Computed values

Compound  Symmetry  Method  Result
orthorhombic Cd(BrO$_3$)$_2$·2H$_2$O  P2$_1$2$_1$2$_1$  r2SCAN+rVV10  m$_e$* along a 1.4 m_e; electron effective mass along b 2.6 m_e
rhombohedral SiP$_2$S$_6$  R3  r2SCAN+rVV10  conduction-band effective mass parallel to the ab plane 0.47 m_e; electron effective mass along [001] 0.59 m_e
SrCaZr2O6  Cmmm  r2SCAN meta-GGA  electron effective mass along [001] 0.39 m_e; electron effective mass along b 0.69 m_e; m$_e$* along a 0.85 m_e
tetragonal Ta$_2$AcTlO$_7$  P4/mmm  r2SCAN meta-GGA  conduction-band effective mass parallel to the ab plane 0.38 m_e
K3MnRh3S8  R-3m  r2SCAN meta-GGA  conduction-band effective mass parallel to the ab plane 0.75 m_e; electron effective mass along [001] 2.1 m_e
triclinic CsC$_4$O$_3$N$_2$H$_4$I  P-1  r2SCAN meta-GGA  m$_e$* at 3° from c 15 m_e; conduction-band effective mass 3° off the ac-plane normal 20 m_e
Ba2DyNpO6  C2/m  r2SCAN meta-GGA  effective mass of electrons at an angle of 15° to [10−1] 12 m_e; effective mass of electrons at an angle of 20° to [101] 14 m_e; electron effective mass along b 25 m_e
orthorhombic Bi$_2$ZnBa$_2$  Ibam  r2SCAN+rVV10  electron effective mass along b 0.44 m_e; electron effective mass along [001] 1.1 m_e; m$_e$* along a 1.5 m_e
BaLu2Si3O10  P21/m  r2SCAN meta-GGA  effective mass of electrons at an angle of 10° to [101] 0.41 m_e; effective mass of electrons at an angle of 4° to [10−1] 0.49 m_e; electron effective mass along b 0.50 m_e
orthorhombic TiRbCs$_2$Br$_6$  Pmmn  r2SCAN+U+rVV10  m$_e$* along a 1.9 m_e; electron effective mass along [001] 6.2 m_e; electron effective mass along b 18 m_e
Mg2GaCrN4  Pmn21  r2SCAN meta-GGA  m$_e$* along a 2.2 m_e; electron effective mass along [001] 2.3 m_e; electron effective mass along b 8.5 m_e
Cs4RbH5  R-3m  r2SCAN+rVV10  conduction-band effective mass parallel to the ab plane 0.47 m_e; electron effective mass along [001] 0.57 m_e
trigonal MoZnF$_6$  P-31c  r2SCAN+U  electron effective mass along [001] 4.3 m_e
descloizite (lead zinc vanadate hydroxide)  -  r2SCAN meta-GGA  electron effective mass along b 3.3 m_e; m$_e$* along a 4.9 m_e; electron effective mass along [001] 19 m_e
orthorhombic NbOF$_3$ (niobium oxide trifluoride)  Aem2  r2SCAN+rVV10  electron effective mass along [001] 0.40 m_e; m$_e$* along a 0.95 m_e
monoclinic Mn$_2$CuTl$_3$Cl$_9$  C2/m  r2SCAN+U  electron effective mass perpendicular to the ab plane 0.43 m_e; electron effective mass along b 0.62 m_e; m$_e$* along a 5.7 m_e
monoclinic YAgRb$_2$Cl$_6$  P2$_1$/c  r2SCAN+rVV10  effective mass of conduction electrons along a direction inclined 13° to the reciprocal lattice vector a* 0.81 m_e; electron effective mass along b 0.83 m_e; m$_e$* at 13° from c 0.89 m_e
monoclinic Zn$_2$MgSeO$_6$  C2/c  r2SCAN meta-GGA  effective mass of electrons at an angle of 7° to [10−1] 0.31 m_e; electron effective mass along b 0.34 m_e; electron effective mass m$_e$* at 21° from the (001) normal 0.38 m_e
orthorhombic GaYBa$_2$Te$_5$  Cmc2$_1$  r2SCAN+rVV10  m$_e$* along a 0.14 m_e; electron effective mass along [001] 0.26 m_e; electron effective mass along b 1.2 m_e
Rb2YAcSe4  P2/m  r2SCAN+rVV10  electron effective mass along b 0.53 m_e; electron m* at 2° relative to the a axis 0.54 m_e; electron effective mass m$_e$* at 2° from the (001) normal 0.78 m_e
ThZr2F12  C2/m  r2SCAN meta-GGA  electron m* at 17° relative to the a axis 3.4 m_e; electron effective mass along b 3.6 m_e; electron effective mass m$_e$* at 17° from the (001) normal 4.1 m_e
Na2ZnPtO4  P2/m  r2SCAN meta-GGA  electron effective mass along b 0.79 m_e; effective mass of conduction electrons along a direction inclined 7° to the reciprocal lattice vector a* 0.89 m_e; m$_e$* at 7° from c 1.3 m_e
orthorhombic Ba$_4$Sb$_2$SiS$_{11}$  Cmc2$_1$  r2SCAN+rVV10  m$_e$* along a 0.94 m_e; electron effective mass along [001] 1.3 m_e; electron effective mass along b 1.9 m_e
Ca2ScMoO6  C2/m  r2SCAN+U  effective mass of conduction electrons along a direction inclined 2° to the reciprocal lattice vector a* 0.78 m_e; electron effective mass along b 1.4 m_e; m$_e$* at 2° from c 1.4 m_e